{"compound": "regular As–As bond carrying 2 additional F atoms, near the Al2O3/As-terminated In0.5Ga0.5As(001) interface", "system": "interface 1 (Al2O3 on the upper As-terminated In0.5Ga0.5As(001) face), 1.2 Å into the In0.5Ga0.5As", "method": "HSE06", "remark": "one site in one model; the passivant doesn't stay bonded at the defect; the defect moves or rebonds away from this site", "net spin moment of the cell at charge -1 [Bohr magnetons]": 1, "highest Hirshfeld atomic spin density, on As, q = -1 [Bohr magnetons]": 0.39}
{"compound": "O interstitial near the Al2O3–Si(001) interface", "system": "5.2 Å into the amorphous Al2O3 from interface 2, the lower (001) face of Si against Al2O3, bonded to 2 Al + 1 O at charge 0, bonded to 3 Al at charge -2", "method": "HSE06", "remark": "one site in one model", "net spin moment of the cell at charge 0 [Bohr magnetons]": 0.00, "O–O bond length, the shortest bond of the O atom, in charge state 0 [Å]": 1.444, "Q(O) from IAO analysis, charge state 0 [e]": -0.43}
{"compound": "H-decorated P_Si near the (001) Si–Si4O5N2 interface", "system": "located in Si, interface 1 at a distance of 1.0 Å", "method": "HSE06", "remark": "one site in one model", "net spin moment of the cell at charge +1 [Bohr magnetons]": 1, "highest Hirshfeld atomic spin density, on P, q = +1 [Bohr magnetons]": 0.51}
{"compound": "C vacancy with added 3 H near the interface of SiO2 on the polar faces of 4H-SiC", "system": "3.8 Å deep in 4H-SiC, interface 1, Si-face (0001) 4H-SiC/SiO2", "method": "HSE06", "remark": "one site in one model", "net spin moment of the cell at charge -1 [Bohr magnetons]": 0.00}
{"compound": "oxygen-vacancy–fluorine complex near the interface of m-HfO2(001) grown on a-SiO2", "system": "5.9 Å from interface 1, on the monoclinic HfO2 side", "method": "HSE06", "remark": "one site in one model", "net spin moment of the cell at charge 0 [Bohr magnetons]": 1, "closest-neighbor bond length of the F atom, to Hf, charge state 0 [Å]": 2.211, "Q(F) from IAO analysis, charge state 0 [e]": -0.48, "highest Hirshfeld atomic spin density, on Hf, q = 0 [Bohr magnetons]": 0.32}
{"compound": "near-interface hydrogen interstitial in HfO2/SiO2/strained Si0.75Ge0.25(001) (lattice-matched in plane to Si)", "system": "1.4 Å into the amorphous SiO2 from interface 4, the lower (001) face of Si0.75Ge0.25 against SiO2, bonded to 1 Si at charge +1, bonded to 1 Si at charge -1", "method": "HSE06", "remark": "one site in one model; its rebonding leaves an atom further out short of a bond", "net spin moment of the cell at charge +1 [Bohr magnetons]": 0.00, "closest-neighbor bond length of the H atom, to Si, charge state +1 [Å]": 1.480, "Q(H) from IAO analysis, charge state +1 [e]": -0.11}
{"compound": "O dangling bond (backed by one Hf) with F in place of the O near the interface of amorphous HfO2 on monolayer MoS2", "system": "at a depth of 2.0 Å in amorphous HfO2 from interface 1", "method": "HSE06+D3(BJ)", "remark": "one site in one model", "net spin moment of the cell at charge 0 [Bohr magnetons]": 0.00, "closest-neighbor bond length of the F atom, to Hf, charge state 0 [Å]": 1.912, "Q(F) from IAO analysis, charge state 0 [e]": -0.50}
{"compound": "interstitial H near Si3N4-covered polar faces of GaN", "system": "a-Si3N4 on Ga-face GaN(0001), interface 1, 2.7 Å into the a-Si3N4, 1 N neighbours for q = +2, 1 Si for q = -1", "method": "HSE06", "remark": "one site in one model; the defect moves or rebonds away from this site", "net spin moment of the cell at charge +1 [Bohr magnetons]": 0.00, "closest-neighbor bond length of the H atom, to N, charge state +1 [Å]": 1.038, "Q(H) from IAO analysis, charge state +1 [e]": 0.31}